Calculated properties

adsorbate-free Ru (0001) facet, surface Ru atom (bonded to H and 9 Ru; 0.1 Å below the adsorbate-free surface's top heavy atom) beside the adsorbed product of the step Ta(NMe2)5 → Ta(NMe2)4* + NMe2*, θ = 0.99 nm⁻² | r2SCAN+rVV10 (remark: the product may have lower forms) | Ru-H bond distance 2.04 angstrom | min. Ru-Ru bond distance 2.51 angstrom | longest Ru–Ru bond 2.71 angstrom
gaseous ZrCl4(SMe2), name: tetrachloro(dimethyl sulfide)zirconium | binary-encounter-Bethe (BEB) theory on Hartree-Fock orbitals with an ωB97M-V threshold (remark: not checked against measurements; Hartree-Fock's electronic state may differ from DFT's) | maximum of the total ionization cross section σ_ion(E) for electron collisions 24.3 Å² | electron energy E_max at peak ionization cross section 72 eV
alpha-quartz SiO2 [P3221], F on O's site next to interstitial H, charge +1, spin 1/2, about C1 symmetry, nucleus: Si with 3 O at 1.57 to 1.59 Å and 1 F at 1.79 Å, 1.98 Å from the atom with the most spin | r2SCAN on HSE06 geometries (remark: this charge is never the stable one) | integrated spin magnetization in the atom's Voronoi volume 0.012 electrons
In-Ga-Zn oxide (amorphous, 1:1:2 metal atomic ratio), Zn atom (neighbours O at 2.02, 2.10, 2.15 and 2.27 Å; H at 1.69 Å; nearest metal In at 3.01 Å; 1.69 Å from the defect) at an O vacancy holding two H (charge 0; as two H on metals; the missing O was bonded to 1 In and 3 Zn; nearest metals Zn at 1.8 Å, In at 2.1 Å, Zn at 2.1 Å, Zn at 2.6 Å and Zn at 3.5 Å) | LAK on r2SCAN geometries (remark: such values missed their lab check; a learned potential made the glass) | nuclear quadrupole coupling constant C_Q of ⁶⁷Zn -13.1 MHz | η_Q 0.21
(0001) face of beta-Si3N4 carrying 6.0 NH2 sites and 6.0 NH sites per nm², band of the Si-N stretch of NH2 bonded to Hf and Si (mixed with the motion of the slab's own bonds; 4 modes per cell) at the reacting site before the step N-HfCl3* + NH3 → N-HfCl2(NH2)* + HCl (earlier: HfCl4 binds at N-H and loses Cl as HCl), 1.5 nm² surface cell | PBEsol | average length of the stretching bonds 1.762 angstrom
COOH adsorbed on Si-terminated PtSi(011) (axes b < a < c) | rev-vdW-DF2 | q_ads (Bader) -0.68 e | ΔΦ upon adsorption (1 adsorbate per 1.58 nm²) -0.11 eV | highest adsorbate normal-mode frequency (harmonic approximation) 3520 cm-1
the gas-phase reaction SiH3Cl + NH3 → SiH2Cl(NH2) + H2 | r2SCAN-D4//PBE0-D3(BJ) (remark: not checked against measurements; the barrier from the reactants' complex may be much higher) | ΔH^‡ at 298 K for one step, referenced to isolated reactants 120.0 kJ/mol
*CH3NH2 → *CH2NH2 + *H on t-WSi2(112) (tetragonal phase, Si-terminated) | optB88-vdW//rev-vdW-DF2 (remark: not checked against measurements) | reaction energy with each species adsorbed separately -0.05 eV
O at the coincidence interface of Mo(110) with Ru(0001), one solute atom per 1.05 nm², matched at 15:16 surface cells, rotated by 24.7°, Ru strained by 3% and 0.9% | PBEsol (remark: not checked against measurements; an idealized interface, with no sites tried inside the Ru) | minimum segregation energy over all sites, relative to an interstitial site in bulk Mo (negative if bound) -1.07 eV
the gas-phase dissociative ionization e⁻ + SiF2(NHtBu) → SiF2⁺ + NHtBu + 2 e⁻ | r2SCAN-D4//ωB97X-D3(BJ) (remark: not checked against measurements) | thermochemical threshold E_th(0 K) 12.93 eV
a-InGaZnO4, O atom (neighbours Ga at 1.85 Å (which has 4 O), Ga at 1.89 Å (4 O), Zn at 1.93 Å (4 O); 3.27 Å from the defect) at an O vacancy (charge +2; the missing O was bonded to 2 In and 1 Zn; nearest metals In at 2.2 Å, Ga at 2.4 Å, Zn at 2.7 Å, Ga at 3.0 Å and In at 3.0 Å), spectral broadening 1 eV, measured ZnO peak used as the energy calibration standard | r2SCAN with a full core hole (remark: not checked against measurements; a learned potential made the glass) | cross-section at the top of the only O K-edge NEXAFS peak 1.24 Mb
RuAl(110) (clean surface), N atom (in H4NSi3; bonded to 3 Si) of reacted trisilylamine (split into H4NSi3 (on Al and Ru) and 5 × H (on Ru)), θ = 1.00 nm⁻² | r2SCAN+rVV10 (remark: other products may be lower) | N-Si bond distance 1.77 angstrom | vertical distance above the highest heavy atom of the adsorbate-free surface 2.4 angstrom
amorphous In-Ga-Zn oxide (In:Ga:Zn = 4:2:3), Ga atom (bonded to 4 O; 3.82 Å from the defect) at an O vacancy (charge +2; the missing O was bonded to 2 In, 1 Ga and 1 Zn; nearest metals Ga at 2.0 Å, In at 2.1 Å, In at 2.5 Å, Zn at 2.6 Å and Zn at 3.2 Å) | LAK on r2SCAN geometries (remark: such values missed their lab check; a learned potential made the glass) | ⁷¹Ga quadrupole coupling C_Q (eQV_zz/h) 18.0 MHz
amorphous Al2O3 film surface with an areal OH density of 7.2/nm², reaction MoOCl4 → MoOCl3* + Cl*, 1.11 nm² periodic slab, gas held at 10 Pa | transition-state theory on rev-vdW-DF2//r2SCAN+rVV10 (remark: this method missed its lab check on sticking probabilities; includes a surface proton's move; one patch of a glass that a learned potential made; the saddle may be that of another motion; the slab has a lower form; with estimated vibrations) | log10 of the surface reaction rate constant relative to the adsorbed state, k in s⁻¹, T = 250 °C 2.4
pseudomorphic rhenium on palladium (100) | r2SCAN+rVV10 | coherency strain relative to fcc (100) with the same volume per atom (tensile positive) 0.3 %
gas-phase reaction TiF4(py) → TiF4 + pyridine, py: pyridine | CCSD(T)//PBE0-D3(BJ) (remark: not checked against measurements) | enthalpy of bond dissociation at 298 K 89.9 kJ/mol
AlAs [F-43m], antiphase boundary on (110), after sliding sideways from the ideal structure, under 3% compressive strain along the plane's normal, counting the work against that constant stress | PBEsol on r2SCAN geometries (remark: not checked against measurements) | fault energy per unit area 892 mJ/m²
H at an interstitial site in a-In2O3, E_F − E_CBM = 0, Δμ = 0 with respect to ½H2 | HSE06 (remark: a learned potential made the glass; the activation energy is too high, to judge by measurements) | inter-sample standard deviation of the lowest formation energy plus the long-range migration barrier, charge state +1 0.09 eV
gas-phase dissociative ionization e⁻ + BF3(SMe2) → BF2(SMe2) + F⁺ + 2 e⁻ | PBE0-D3(BJ)//ωB97X-D3(BJ) (remark: not checked against measurements) | thermochemical threshold E_th(0 K) 24.39 eV
Ti_6 on clean ZrN(100), adsorbed without reacting with the surface | RPBE (remark: the same calculation in r2SCAN+rVV10 missed its lab check; its magnetic state differs between methods) | energy of the heaped or upright form less the flat-lying form 0.57 eV
ZrO2(001) thin-film capacitor (monoclinic P21/c phase, Mo(110) electrodes, short-circuited), 8 cation planes thick, clamped to the polar phase's lattice, twofold axis a along the polar phase's long axis, bcc Mo strained to fit the film, abrupt single-domain model | r2SCAN+rVV10 (remark: not checked against measurements) | minor principal strain imposed on the electrode to fit the film (positive in tension) 1.2 % | principal strain ε_max of the electrode constrained to the film lattice (negative if compressive) 3.0 %
clean (100)-oriented TiN surface, reaction [CHO2]* + MoCl5 → Cl* + [CHO2]MoCl4* at a full inhibitor layer of HCOOH (bound by HCOOH → CHO2* + ½ H2; 5.6 per nm²), 1.78 nm² periodic slab, gas held at 10 Pa | transition-state theory on r2SCAN+rVV10 (remark: not checked against measurements; each molecule is taken to wait as the bound ion; from a constrained structure, not a true saddle; its electronic state is in doubt; with estimated vibrations) | log10 of the reverse rate constant in s⁻¹ at 400 °C 5.2
gas-phase reaction B(OtBu)3 + HF → BF(OtBu)2 + tBuOH | transition-state theory on ωB97M(2)//PBE0-D3(BJ) (remark: not checked against measurements; the barrier from the reactants' complex may be much higher) | common logarithm of the pseudo-unimolecular rate constant in s⁻¹ at 200 °C with the co-reactant at 100 Pa -5.1 | common logarithm of the pseudo-unimolecular rate constant in s⁻¹ at 300 °C with the co-reactant at 100 Pa -3.7 | common logarithm of the pseudo-unimolecular rate constant in s⁻¹ at 400 °C with the co-reactant at 100 Pa -2.7
the aqueous cleavage of the Si-N bond of Si(NH2)F2-N(SiH3)2 (a cluster model of silicon nitride) by HF with H3O⁺, 3 further explicit waters, etchant at 1 mol/L, its parts already together, associative path | ωB97M-V/C-PCM//B3LYP-D4 (remark: this method missed its lab check) | Gibbs free energy of association of the separated reactants into the reactant complex at 25 °C 14.1 kJ/mol | ΔG at 25 °C from the separated reactants to the first transition state (Si–F bond formation with hydrogen transfer) 15.0 kJ/mol | ΔG for forming the first intermediate, an adduct, from the separate reactants at 25 °C -33.4 kJ/mol | ΔG of TS2 vs. separated reactants (Si–O formation, 25 °C) -18.4 kJ/mol | relative free energy at 25 °C of the adduct formed as the second intermediate, with the sum of the isolated reactants set to zero -29.1 kJ/mol | ΔG(separated reactants → H-transfer TS3) at 25 °C -8.8 kJ/mol
Ni (nickel) [Fm-3m], interstitial H atom, ferromagnetic state, in equilibrium with H2 at 1 bar, provided no compound precipitates | RPBE | common logarithm of the equilibrium H-to-host atom ratio in solid solution at 100 °C -6.1 | common logarithm of the equilibrium H-to-host atom ratio in solid solution at 400 °C -4.8 | common logarithm of the equilibrium H-to-host atom ratio in solid solution at 800 °C -4.2
exchange reaction TiBr4(g) + SiH2Cl2(g) → TiHBr3(g) + SiHBrCl2(g) | transition-state theory with Eckart tunneling on ωB97M-V//ωB97X-D3(BJ) (remark: not checked against measurements; part of the path wasn't followed, so the barrier may be higher) | base-10 logarithm of the high-pressure-limit probability of reaction per collision at 100 °C -21.1 | base-10 logarithm of the high-pressure-limit probability of reaction per collision at 200 °C -17.7 | base-10 logarithm of the high-pressure-limit probability of reaction per collision at 300 °C -15.6 | base-10 logarithm of the high-pressure-limit probability of reaction per collision at 400 °C -14.0
isolated neutral I–Hf atom pair, collision treated classically, repulsive wall only, lowest state found, as a function of relative translational energy | scalar-relativistic PBE0 (remark: not checked against measurements) | momentum-transfer cross section at 100 eV 5.86 Å² | momentum-transfer cross section at 300 eV 3.71 Å² | momentum-transfer cross section at 1000 eV 2.09 Å² | momentum-transfer cross section at 3000 eV 1.17 Å²
In-Ga-Zn oxide (amorphous, 1:2:1 metal atomic ratio), O atom (bonded to 2 In and 1 Ga; 2.95 Å from the defect) at an O vacancy (charge +2; the missing O was bonded to 2 In and 1 Ga; nearest metals Ga at 2.0 Å, In at 2.0 Å, In at 2.9 Å, In at 3.4 Å and Ga at 3.5 Å) | r2SCAN (remark: such values missed their lab check; a learned potential made the glass; includes a lasting rearrangement of the glass) | ¹⁷O QCC (C_Q) 4.52 MHz | η_Q 0.28
one aluminum atom per cell adsorbed on CsCl-type NiAl(110), surface unit cell of area 93 Å² | r2SCAN | average Al(ads)–Al(substrate) bond distance 2.77 angstrom | mean interatomic distance of bonded Ni–Al pairs linking added atoms and substrate 2.33 angstrom
aqueous cleavage of the Sb-O bond of Sb(OH)2-OSb(OH)2 (a cluster model of the native oxide of a III-V compound of Sb) by HF with H3O⁺, 3 extra explicit H2O, [preassociated etchant] = 1 M, associative alternative to the lowest-energy path found | LC-ωPBE-D3(BJ)/SMD//B3LYP-D4 (remark: this method missed its lab check; rough, as a constrained structure stands in for a saddle) | free energy of activation ΔG_act (25 °C, max. rise from reactants or any prior minimum) 19.7 kJ/mol
V_O–H complex near the a-SiO2/a-InGaZnO4 interface, model 2, d_int = 5.7 Å (in a-SiO2, from interface #1) | HISS (remark: one site in one model; the passivant doesn't stay bonded at the defect; its depth differs with its charge; not checked against measurements) | energy of reaction for passivation, atoms referenced to H2 molecules, Fermi energy at midgap of a-InGaZnO4 (negative = exothermic) -1.60 eV
bare (110) face of tungsten, methoxo(methyl)bis(methylcyclopentadienyl)hafnium adsorbed on a full inhibitor layer of butylphosphonic acid (bound by BuPO3H2 → PC4H10O3* + ½ H2; 5.4 per nm²), less one molecule per cell,, surface cell area 1.48 nm² | optB88-vdW//r2SCAN+rVV10 (remark: not checked against measurements; the reference layer relaxed to a lower form) | adsorption energy for molecular (undissociated) adsorption, negative if favourable -0.87 eV